formula	symmetry	theory	magnetization M [μ_B/atom]
Rb2NpO4	I4/mmm	r2SCAN+U	0.00